At the DFT-PBEsol level, a neutral vacancy on the scandium sublattice (V_Sc) (11-fold site) in trigonal WSc6Sb2 (P31m) (27-atom supercell, referenced to the pure elements) shows an E_form of 2.72 eV.

According to DFT-HSE06, a neutral vacancy on the gallium sublattice (V_Ga) in orthorhombic GaCu2AgS4 (Pmn2_1) (32-atom supercell, referenced to the pure elements) (remark: doubtful: it includes the strain energy of another functional's geometry) has an E_form of 3.81 eV.

According to r2SCAN+D3(BJ), a neutral vacancy (V_Ba) in hcp Ba (36-atom supercell, referenced to the pure elements) (remark: doubtful: it includes the strain energy of another functional's geometry) has an E_form of 1.23 eV.

At the DFT-r2SCAN level, a neutral silver interstitial (Ag_i) in triclinic Ag2Au10Ca (P-1) (26-atom supercell, referenced to the pure elements) shows an E_form of 0.40 eV.

At the PET-OMAD-S (machine-learned potential) level, a neutral vacancy on the gold sublattice (V_Au) in tetragonal AuSc5Mg4 (P4/mmm) (40-atom supercell, referenced to the pure elements) shows an E_form of 2.52 eV.

According to DFT-PBEsol, a neutral Ag vacancy (4-fold site) in Sr2Ag3GaAl4 (P-4m2) (30-atom cell, from the pure elements) has an E_form of 1.05 eV.

At the mBEEF level, a neutral Sn-on-Zn antisite in ZnSnO3 (Pnc2) (40-atom cell, from the pure elements) (remark: doubtful: it includes the strain energy of another functional's geometry) shows an E_form of 2.24 eV.

At the LAK level, neutral antisite copper on the aluminum sublattice (Cu_Al) (site 2 of 3) in hexagonal Al5Cu (P-6m2) (24-atom cell, Cu-rich growth conditions) (remark: doubtful: it includes the strain energy of another functional's geometry) shows an E_form of -0.11 eV.

According to DFT-PBEsol, a neutral As interstitial in La8As3PS4 (R-3m) (32-atom cell, from the pure elements) (remark: doubtful: a label or description may not fit the structure that was computed) has an E_form of 1.77 eV.

According to DFT-r2SCAN, a neutral Sr vacancy (next to 2 Ga and 5 Zn) in Sr4Zn3Ga (Pmm2) (32-atom cell, from the pure elements) has an E_form of 1.77 eV.

According to r2SCAN+rVV10, a neutral Se vacancy (site 2 of 4) in HfSnPt2Se8 (C2/m) (24-atom cell, from the pure elements) has an E_form of 2.09 eV.

According to DFT-PBEsol, a neutral vacancy on the scandium sublattice (V_Sc) (site 2 of 2) in rhombohedral Sc2SbS (R3m) (28-atom supercell, referenced to the pure elements) has an E_form of 2.51 eV.

According to mBEEF, a neutral Ag-on-Sn antisite in Ag2CuSnSe4 (I-42m) (32-atom cell, from the pure elements) (remark: doubtful: it includes the strain energy of another functional's geometry) has an E_form of 2.03 eV.

According to r2SCAN+D3(BJ)-ATM, a neutral nitrogen interstitial (N_i) in monoclinic Ga5In3N8 (Pm) (32-atom supercell, referenced to the pure elements) (remark: doubtful: it includes the strain energy of another functional's geometry) has an E_form of 3.63 eV.

At the vdW-DF-C09 level, neutral antisite selenium on the sulfur sublattice (Se_S) (site 4 of 6) in trigonal Sn3Ti2S6Se4 (P3m1) (45-atom supercell, referenced to the pure elements) (remark: doubtful: it includes the strain energy of another functional's geometry) shows an E_form of 0.42 eV.

According to PET-OMat-S (machine-learned potential), neutral antisite barium on the mercury sublattice (Ba_Hg) in cubic SnHgSrBa (F-43m) (32-atom supercell, referenced to the pure elements) has an E_form of 1.18 eV.

At the LAK level, neutral antisite selenium on the tellurium sublattice (Se_Te) (site 2 of 3) in monoclinic Zn5HgSe3Te3 (Cm) (36-atom supercell, referenced to the pure elements) (remark: doubtful: it includes the strain energy of another functional's geometry) shows an E_form of -0.75 eV.

According to GAM, neutral antisite iridium on the copper sublattice (Ir_Cu) in tetragonal Ga2CuNiIr2Ti2 (P-4m2) (32-atom supercell, referenced to the pure elements) (remark: doubtful: it includes the strain energy of another functional's geometry) has an E_form of -1.46 eV.

At the MACE-MPA-0 (machine-learned potential) level, neutral antisite aluminum on the phosphorus sublattice (Al_P) (next to 3 Al and 1 Ga) in monoclinic Al3GaP3As (Pm) (32-atom supercell, referenced to the pure elements) shows an E_form of 2.73 eV.

According to optB88-vdW, neutral antisite platinum on the sulfur sublattice (Pt_S) (site 3 of 6) in trigonal Pt3Nb2S6Se4 (P3m1) (45-atom supercell, referenced to the pure elements) (remark: doubtful: it includes the strain energy of another functional's geometry) has an E_form of 1.12 eV.

At the DFT-r2SCAN level, a neutral vacancy on the scandium sublattice (V_Sc) in orthorhombic CoScP (Pnma) (24-atom supercell, referenced to the pure elements) shows an E_form of 3.44 eV.

At the DFT-PBEsol level, a neutral Cu-on-Co antisite in Ru2CoCu (P-6m2) (36-atom cell, from the pure elements) shows an E_form of 0.86 eV.

According to r2SCAN+SOC, a neutral vacancy on the copper sublattice (V_Cu) (next to 10 Cu) in triclinic ZnCu11Y (P-1) (26-atom supercell, referenced to the pure elements) (remark: doubtful: it includes the strain energy of another functional's geometry) has an E_form of 1.15 eV.

At the MACE-MPA-0 (machine-learned potential) level, a neutral vacancy on the zirconium sublattice (V_Zr) in tetragonal PdTiZr (P4/mmm) (54-atom supercell, referenced to the pure elements) shows an E_form of 2.62 eV.